Calculated properties

Q: What does r2SCAN+rVV10 give for a cluster of 6 Rh atoms on the bare IrO2(110) surface (most stable structure that is 3D or stands on the surface) (remark: the thin slab distorts)?
A: The shortest Rh-Rh distance in the cluster is 2.44 Å, the shortest interatomic distance to O in the surface is 2.02 Å, the overall charge state of the cluster from Bader charge analysis is 1.85 e, the net Hirshfeld spin moment of the cluster is 1.9 μB and the adhesion energy relative to the free cluster frozen in its supported geometry (positive = bound) is 13.34 eV.

Q: What does HSE06 on r2SCAN geometries give for substitutional Ta on the Si site at the C-core 90° Shockley partial in SiC (F-43m, no. 216) (Burgers vector 1/6⟨112⟩, line along ⟨110⟩, glide plane (111), core structure: glide set, with the double-period reconstruction, one defect per 12.3 Å of line) (remark: the same calculation in r2SCAN missed its lab check in Si)?
A: The binding energy to the dislocation in charge state +1 (positive = attractive) is 0.96 eV.

Q: What does rev-vdW-DF2 give for SiHCl2 on CO-covered, Si-terminated CoSi2(111) (CO coverage 3.6 nm⁻²) (simulation cell of 1.12 nm² in the surface plane) (remark: this method missed its lab check on clean surfaces)?
A: The formation energy w.r.t. HCl(g) + SiH4(g) + H2(g) is -2.31 eV and the E_ads − E_ads(clean surface), positive if weaker is 0.32 eV.

Task: estimate the DD-RSH-CAM result for Ag on Zn's site in MgZn7Se8 (F-43m) (an ordered alloy, on the 4b site with 4 Se neighbours at a mean 2.47 Å).
Answer: distance between Ag and its nearest neighbor Se in the 0 charge state 2.58 Å, Ag dopant offset from the lattice site at q = 0 0.02 Å, distance between Ag and its nearest neighbor Se in the -1 charge state 2.58 Å and Ag dopant offset from the lattice site at q = -1 0.04 Å